At the transition-state theory on rev-vdW-DF2//r2SCAN+rVV10 level, TaCl5 adsorbed on a full inhibitor layer of (dimethylamino)trimethylsilane (bound by SiMe3(NMe2) → SiC5H14N* + ½ H2; 2.0 per nm²), less one molecule per cell, on bare W(110) (1.48 nm² cell) (remark: not checked against measurements; with estimated vibrations) shows an Arrhenius activation energy for molecular desorption (400 °C) of 4.51 eV, a 250 °C rate constant for desorption as the intact molecule, as log10(k/s⁻¹) of -25.7, a 400 °C rate constant for desorption as the intact molecule, as log10(k/s⁻¹) of -15.9 and a 550 °C rate constant for desorption as the intact molecule, as log10(k/s⁻¹) of -9.8.
At the transition-state theory on r2SCAN+rVV10 level, MoCl5 adsorbed on a full inhibitor layer of butyltrihydroxysilane (bound by Si(nBu)(OH)3 + H* → SiC4H11O2* + H2O; 2.8 per nm²) on a-SiO2 with a surface OH coverage of 4.1 per nm² (simulation cell cross-section 1.45 nm²) (remark: not checked against measurements; one patch of a glass that a learned potential made; the slab has a lower form; with estimated vibrations) shows an Arrhenius activation energy for molecular desorption (400 °C) of 1.08 eV, a log10 of the frequency factor for molecular desorption in s⁻¹ at 400 °C of 17.4, a 250 °C rate constant for desorption as the intact molecule, as log10(k/s⁻¹) of 7.0, a 400 °C rate constant for desorption as the intact molecule, as log10(k/s⁻¹) of 9.4 and a 550 °C rate constant for desorption as the intact molecule, as log10(k/s⁻¹) of 10.8.
At the transition-state theory on r2SCAN+rVV10 level, WCl5 adsorbed on a full inhibitor layer of acetylacetone (enol) (bound by Hacac + NH2* → C5H7O2* + NH3; 3.4 per nm²) on amorphous Si3N4 surface with 4.3 NH2 nm⁻² and 4.3 NH nm⁻² (simulation cell cross-section 1.16 nm²) (remark: not checked against measurements; one patch of a glass that a learned potential made; the slab has a lower form; with estimated vibrations) shows an Arrhenius activation energy for molecular desorption (400 °C) of 1.69 eV, a log10 of the frequency factor for molecular desorption in s⁻¹ at 400 °C of 19.0, a 250 °C rate constant for desorption as the intact molecule, as log10(k/s⁻¹) of 2.7, a 400 °C rate constant for desorption as the intact molecule, as log10(k/s⁻¹) of 6.3 and a 550 °C rate constant for desorption as the intact molecule, as log10(k/s⁻¹) of 8.6.
According to transition-state theory on rev-vdW-DF2//r2SCAN+rVV10, HfCl4 adsorbed on a full inhibitor layer of acetylacetone (enol) (bound by Hacac → C5H7O2* + ½ H2; 2.5 per nm²) on bare Ru(0001) (1.57 nm² cell) (remark: not checked against measurements; with estimated vibrations) has an Arrhenius activation energy for molecular desorption (250 °C) of 0.93 eV, a 150 °C rate constant for desorption as the intact molecule, as log10(k/s⁻¹) of 6.5, a 250 °C rate constant for desorption as the intact molecule, as log10(k/s⁻¹) of 8.6 and a 350 °C rate constant for desorption as the intact molecule, as log10(k/s⁻¹) of 10.1.
According to transition-state theory on r2SCAN+rVV10, Mo(CO)6 adsorbed on a full inhibitor layer of butanethiol (bound by BuSH → C4H9S* + ½ H2; 5.9 per nm²), less one molecule per cell, on clean Mo(110) (simulation cell cross-section 1.54 nm²) (remark: not checked against measurements; with estimated vibrations) has an Arrhenius activation energy for molecular desorption (250 °C) of 0.40 eV, a log10 of the frequency factor for molecular desorption in s⁻¹ at 250 °C of 16.4, a 150 °C rate constant for desorption as the intact molecule, as log10(k/s⁻¹) of 11.7 and a 250 °C rate constant for desorption as the intact molecule, as log10(k/s⁻¹) of 12.6.
According to transition-state theory on optB88-vdW//r2SCAN+rVV10, tetrakis(dimethylamido)hafnium adsorbed on a full inhibitor layer of 3-hexyne (bound by hexyne → C6H9* + ½ H2; 2.7 per nm²), less one molecule per cell, on bare Cu(111) (1.48 nm² cell) (remark: not checked against measurements; with estimated vibrations) has an Arrhenius activation energy for molecular desorption (250 °C) of 0.97 eV, a 150 °C rate constant for desorption as the intact molecule, as log10(k/s⁻¹) of 7.6, a 250 °C rate constant for desorption as the intact molecule, as log10(k/s⁻¹) of 9.8 and a 350 °C rate constant for desorption as the intact molecule, as log10(k/s⁻¹) of 11.3.
At the transition-state theory on r2SCAN+rVV10 level, (cyclopentadienyl)tris(dimethylamido)hafnium adsorbed on a full inhibitor layer of bis(dimethylamino)dimethylsilane (bound by SiMe2(NMe2)2 + H* → SiC4H12N* + C2H7N; 1.7 per nm²) on a-HfO2 with a surface OH coverage of 6.7 per nm² (simulation cell cross-section 1.19 nm²) (remark: not checked against measurements; one patch of a glass that a learned potential made; with estimated vibrations) shows an Arrhenius activation energy for molecular desorption (250 °C) of 0.67 eV, a log10 of the frequency factor for molecular desorption in s⁻¹ at 250 °C of 19.1, a 150 °C rate constant for desorption as the intact molecule, as log10(k/s⁻¹) of 11.1 and a 250 °C rate constant for desorption as the intact molecule, as log10(k/s⁻¹) of 12.6.
At the transition-state theory on rev-vdW-DF2//r2SCAN+rVV10 level, dichlorobis(cyclopentadienyl)hafnium adsorbed on a-Al2O3 with a surface OH coverage of 7.2 per nm² (simulation cell cross-section 1.11 nm²) (remark: not checked against measurements; one patch of a glass that a learned potential made; the slab has a lower form) shows an Arrhenius activation energy for molecular desorption (250 °C) of 1.08 eV, a 150 °C rate constant for desorption as the intact molecule, as log10(k/s⁻¹) of 5.6, a 250 °C rate constant for desorption as the intact molecule, as log10(k/s⁻¹) of 8.1, a 350 °C rate constant for desorption as the intact molecule, as log10(k/s⁻¹) of 9.8 and a 450 °C rate constant for desorption as the intact molecule, as log10(k/s⁻¹) of 10.9.
According to transition-state theory on r2SCAN+rVV10, MoCl5 adsorbed on a full inhibitor layer of HCOOH (bound by HCOOH → CHO2* + ½ H2; 5.6 per nm²), less one molecule per cell, on clean TiN (100) facet (simulation cell cross-section 1.78 nm²) (remark: not checked against measurements; with estimated vibrations) has an Arrhenius activation energy for molecular desorption (400 °C) of 2.88 eV, a log10 of the frequency factor for molecular desorption in s⁻¹ at 400 °C of 19.3, a 250 °C rate constant for desorption as the intact molecule, as log10(k/s⁻¹) of -8.5, a 400 °C rate constant for desorption as the intact molecule, as log10(k/s⁻¹) of -2.3 and a 550 °C rate constant for desorption as the intact molecule, as log10(k/s⁻¹) of 1.6.